Simulation summary

a-SiO2/a-InGaZnO4 stack, Ga atom (bonded to 4 O at 1.81 to 1.89 Å; 2.2 Å from the defect's centre; 4.4 Å into the amorphous InGaZnO4 from the interface) at a Ga vacancy with added 2 H (charge -1; 2.4 Å into the amorphous InGaZnO4 from the interface) in a stack
functional: DFT-HSE06
remark: one small model of the interface; includes a wider rearrangement of the stack; atoms move off their sites
q_Ga (IAO, ground state): 1.10 e